An O atom (bonded to 2 In and 2 Ga; to 2 In and 1 Ga without the defect; 3.85 Å from the defect) at interstitial H (charge -1; as H on metal; nearest metals Ga at 1.8 Å, In at 1.9 Å, In at 3.0 Å, In at 3.6 Å and In at 3.7 Å) in amorphous In-Ga oxide (In:Ga = 1:1) was studied in r2SCAN (remark: not checked against measurements; a learned potential made the glass; usually not the lowest form at this charge; includes a lasting rearrangement of the glass; without the cell's charged background, about 0.2 eV higher per unit of positive charge; with the core hole its sign may differ), where its initial-state O 1s core-level shift (CLS) from the mean O binding energy in the defect-free film equals 0.65 eV and its defect-induced initial-state shift in the O 1s binding energy of the same atom equals 0.36 eV.

Ru-doped Σ9 (114)[1-10] symmetric tilt grain boundary in bcc W (ground-state interstitial site, Γ = 1/0.85 atoms/nm²) was studied in r2SCAN (remark: this method missed its lab check), where its ΔE<sub>seg</sub> (bulk W substitutional reference, negative = exothermic segregation) equals -0.72 eV.

a freestanding (001)-oriented antipolar Pbca ZrO<sub>2</sub> thin film with a thickness of 2 cation layers (pristine surface, indexed using lattice parameters 10.1, 5.3 and 5.1 Å) was studied in one-shot HSE06 on r2SCAN+rVV10 orbitals and geometries (remark: not checked against measurements; the film left that phase as it relaxed, and what it became depends on the search; the k-mesh can miss a band edge), where its theoretical band gap (counting any surface states) equals 6.18 eV.

Within HISS, a defect pair of a substitutional carbon impurity at the silicon site and a substitutional carbon impurity at the silicon site (CSi–CSi) in beta-silicon nitride (μ<sub>tot</sub>(q = 0) = 0 μB, μ<sub>tot</sub>(q = -1) = 1 μB, q = 0 in a metastable atomic configuration) (remark: one charge is never the lowest (negative U); the pair isn't bound at some charges; such values missed their lab check) is found to have a FWHM at 0 K of the luminescence from electron capture by a centre of charge 0 of 0.67 eV and a full width at half maximum of the emission band at 0 K for hole capture at charge -1 of 0.76 eV.